Simulation summary

amorphous indium zinc oxide with an atomic In:Zn ratio of 2:1, O atom (bonded to 3 In and 1 Zn; 2.93 Å from the defect) at interstitial H (charge -1; as H on metal; nearest metals Zn at 1.9 Å, In at 2.0 Å, Zn at 2.1 Å, Zn at 2.8 Å and In at 3.3 Å); LAK on r²SCAN geometries (remark: such values missed their lab check; a learned potential made the glass; usually not the lowest form at this charge); C_Q(¹⁷O) -2.03 MHz
amorphous InGaZnO_x (In/Ga/Zn molar ratio 1/4/1), O atom (bonded to 1 In and 3 Ga; to 3 Ga without the defect; 2.98 Å from the defect) at an O vacancy (charge +2; the missing O was bonded to 1 In and 3 Ga; nearest metals Ga at 2.1 Å, Ga at 2.2 Å, Ga at 2.3 Å, In at 2.5 Å and Ga at 3.1 Å); HSE06 on r²SCAN geometries (remark: such values missed their lab check; a learned potential made the glass; includes a lasting rearrangement of the glass); C_Q(¹⁷O) 3.56 MHz
amorphous InGaZnO_x (In/Ga/Zn molar ratio 3/2/1), O atom (neighbours In at 2.09 Å (which has 5 O), In at 2.10 Å (5 O), In at 2.14 Å (6 O); 2.57 Å from the defect) at interstitial H (charge -1; as H on metal; nearest metals In at 1.8 Å, In at 2.2 Å, Ga at 3.0 Å, Zn at 3.6 Å and In at 3.7 Å); HSE06 on r²SCAN geometries (remark: such values missed their lab check; a learned potential made the glass; usually not the lowest form at this charge; includes a lasting rearrangement of the glass; the sign means little, as η is near 1); C_Q(¹⁷O) -4.44 MHz; asymmetry η_Q of the quadrupole coupling tensor 0.99
amorphous gallium zinc oxide with an atomic Ga:Zn ratio of 2:1, O atom (bonded to 1 Ga and 2 Zn; 2.80 Å from the defect) at an O vacancy (charge 0; the missing O was bonded to 2 Ga and 1 Zn; nearest metals Ga at 1.5 Å, Ga at 1.6 Å, Zn at 3.3 Å, Ga at 3.3 Å and Ga at 3.5 Å); HSE06 on r²SCAN geometries (remark: such values missed their lab check; a learned potential made the glass); C_Q(¹⁷O) 4.84 MHz
amorphous InGaZnO_x (In/Ga/Zn molar ratio 1/3/6), O atom (bonded to 1 In and 2 Zn; 2.97 Å from the defect) at an O vacancy holding two H (charge +2; as one H on metal and a hydroxyl; the missing O was bonded to 2 Ga and 1 Zn; nearest metals Ga at 1.8 Å, Ga at 1.9 Å, Zn at 2.6 Å, Zn at 3.2 Å and Ga at 3.4 Å); LAK on r²SCAN geometries (remark: such values missed their lab check; a learned potential made the glass); C_Q(¹⁷O) 4.69 MHz
amorphous indium gallium oxide with an atomic In:Ga ratio of 1:5, O atom (bonded to 3 Ga; 4.00 Å from the defect) at an O vacancy (charge 0; the missing O was bonded to 2 In and 2 Ga; nearest metals Ga at 1.0 Å, Ga at 2.2 Å, In at 2.2 Å, In at 2.8 Å and Ga at 3.2 Å); LAK on r²SCAN geometries (remark: such values missed their lab check; a learned potential made the glass); C_Q(¹⁷O) 6.09 MHz
amorphous InGaZnO_x (In/Ga/Zn molar ratio 2/3/1), O atom (bonded to 3 In and 1 Zn; 3.14 Å from the defect) at an O vacancy (charge +2; the missing O was bonded to 1 In and 2 Ga; nearest metals Ga at 2.4 Å, In at 2.5 Å, Ga at 3.4 Å, In at 3.4 Å and Ga at 3.4 Å); r²SCAN (remark: such values missed their lab check; a learned potential made the glass; includes a lasting rearrangement of the glass); C_Q(¹⁷O) -3.05 MHz; asymmetry η_Q of the quadrupole coupling tensor 0.83
amorphous gallium zinc oxide with an atomic Ga:Zn ratio of 5:1, O atom (bonded to 3 Ga; 3.11 Å from the defect) at an O vacancy with two H 2.7 and 4.2 Å away (charge +2; as one H on metal and a hydroxyl; the missing O was bonded to 3 Ga; the metals nearest to the vacant site are Ga at 2.0 Å, Ga at 2.1 Å, Ga at 2.4 Å, Ga at 2.8 Å and Ga at 3.4 Å); HSE06 on r²SCAN geometries (remark: such values missed their lab check; a learned potential made the glass); C_Q(¹⁷O) 6.83 MHz
amorphous indium gallium oxide with an atomic In:Ga ratio of 2:1, O atom (bonded to 2 In and 1 Ga at 1.92 to 2.13 Å) (the higher in coupling of 2 such), defect-free, quenched sample 3; r²SCAN with semicore states (remark: such values missed their lab check; a learned potential made the glass); C_Q(¹⁷O) 4.74 MHz
amorphous indium gallium oxide with an atomic In:Ga ratio of 1:1, O atom (bonded to 4 In; to 3 In without the defect; 3.20 Å from the defect) at an O vacancy (charge +2; the missing O was bonded to 2 In and 1 Ga; nearest metals In at 1.9 Å, In at 2.3 Å, Ga at 2.6 Å, Ga at 3.1 Å and In at 3.2 Å); HSE06 on r²SCAN geometries (remark: such values missed their lab check; a learned potential made the glass); C_Q(¹⁷O) 3.20 MHz
amorphous In-Ga-Zn oxide (In:Ga:Zn = 2:1:3), O atom (bonded to 2 In and 2 Zn; 2.71 Å from the defect) at an O vacancy with one H 3.7 Å away (charge +1; as H on metal; the missing O was bonded to 3 In and 2 Zn; the metals nearest to the vacant site are Zn at 2.2 Å, In at 2.2 Å, In at 2.3 Å, In at 2.5 Å and Zn at 2.5 Å); r²SCAN (remark: such values missed their lab check; a learned potential made the glass); C_Q(¹⁷O) 2.53 MHz; asymmetry η_Q of the quadrupole coupling tensor 0.80
amorphous gallium zinc oxide with an atomic Ga:Zn ratio of 1:1, O atom (bonded to 1 Ga and 3 Zn; 3.30 Å from the defect) at an O vacancy (charge 0; the missing O was bonded to 1 Ga and 2 Zn; nearest metals Ga at 1.5 Å, Zn at 1.8 Å, Zn at 2.1 Å, Ga at 2.8 Å and Ga at 3.3 Å); HSE06 on r²SCAN geometries (remark: such values missed their lab check; a learned potential made the glass; the sign means little, as η is near 1); C_Q(¹⁷O) -2.01 MHz
amorphous indium zinc oxide with an atomic In:Zn ratio of 1:2, O atom (bonded to 1 In and 3 Zn; 3.18 Å from the defect) at an O vacancy (charge +2; the missing O was bonded to 2 In and 2 Zn; nearest metals In at 2.2 Å, Zn at 2.2 Å, In at 2.3 Å, Zn at 2.8 Å and Zn at 3.4 Å); LAK on r²SCAN geometries (remark: such values missed their lab check; a learned potential made the glass; the sign means little, as η is near 1); C_Q(¹⁷O) 2.09 MHz